First-principles data

formula  space group  system  method  remark  energy of substitution [eV]
fluorite-type nickel disilicide  -  Re-for-Si substitution (Re_Si), 1 in 32  hybrid DFT (HSE06)  doubtful: it includes the strain energy of another functional's geometry  0.84
Ir5ZnAl4  #123  Ge-for-Al substitution (Ge_Al) (8-fold site), 1 in 16  DFT (PBEsol)  -  2.18
Cs2As3  #69  Si-for-As substitution (Si_As) (site 2 of 2), 1 in 18  SevenNet-l3i5 (machine-learned potential)  -  0.71
Sc4IrPt2Zn  #166  Zr-for-Sc substitution (Zr_Sc) (8-fold site), 1 in 16  DFT (r2SCAN)  -  0.61
IrAlF6  R-3  Rh substituting for Ir, 1 in 4  DFT (LDA)  doubtful: it includes the strain energy of another functional's geometry  -1.02
FeIr7  I4/mmm  Co substituting for Fe, 1 in 4  DFT (PBEsol)  -  0.42
orthorhombic perovskite lanthanum gallate  -  Pr-for-La substitution (Pr_La), 1 in 8  DFT (PBEsol)  -  0.54
RuZnSn4  #140  Cu-for-Ru substitution (Cu_Ru), 1 in 4  BEEF-vdW  doubtful: it includes the strain energy of another functional's geometry  1.68
Sr2Pt5Ag5  Pmmm  Cu substituting for Ag (12-fold site), 1 in 10  hybrid DFT (HSE06)  -  -0.14
titanium nitride (TiN)  -  Cr-for-Ti substitution (Cr_Ti), 1 in 16  DFT (PBEsol)  -  3.00
LaRhBN  #129  Gd-for-La substitution (Gd_La), 1 in 8  hybrid DFT (HSE06)  -  0.13
Cd4SiSe6  #9  In-for-Si substitution (In_Si), 1 in 4  r2SCAN+D4  doubtful: it includes the strain energy of another functional's geometry  1.57
ordered Si0.5Ge0.25Sn0.25  #1  Mg-for-Sn substitution (Mg_Sn) (next to 4 Si), 1 in 8  DFT (r2SCAN)  doubtful: it includes the strain energy of another functional's geometry  1.04
dizirconium silicide (Zr2Si)  #140  Pb-for-Si substitution (Pb_Si), 1 in 8  DFT (r2SCAN)  -  2.07
Cu10Sn3  P63/m  Al substituting for Sn, 1 in 6  DFT (r2SCAN)  doubtful  -0.84
La4N2Se3  #15  Cl-for-Se substitution (Cl_Se) (14-fold site), 1 in 12  hybrid DFT (HSE06)  -  0.25
Ti8Co2PdSb4  #5  Ta-for-Ti substitution (Ta_Ti), 1 in 16  r2SCAN+SOC  doubtful: it includes the strain energy of another functional's geometry  0.66
ordered Mg0.75Hg0.25S  #31  Ag-for-Mg substitution (Ag_Mg) (site 2 of 2), 1 in 12  DFT (PBEsol)  -  3.77
Ca2PtAu  Fm-3m  Y substituting for Ca, 1 in 16  vdW-DF-cx  doubtful: it includes the strain energy of another functional's geometry  -0.47
GeSe2  I-42d  Co substituting for Ge, 1 in 10  hybrid DFT (HSE06)  doubtful: it includes the strain energy of another functional's geometry  1.48
ordered Sn0.375Ge0.375Si0.25  #6  In-for-Sn substitution (In_Sn) (next to 3 Ge and 1 Sn), 1 in 12  DFT (LDA)  doubtful: it includes the strain energy of another functional's geometry  0.28
rhombohedral lanthanum aluminate  -  In-for-Al substitution (In_Al), 1 in 8  hybrid DFT (HSE06)  doubtful: it includes the strain energy of another functional's geometry  5.35
HfZrTiPdNi3As4  #1  Si-for-As substitution (Si_As) (5-fold site), 1 in 12  optB88-vdW  doubtful: it includes the strain energy of another functional's geometry  0.35
BaNiRuGe2  I-4m2  Mn substituting for Ru, 1 in 5  DFT (PBEsol)  -  0.74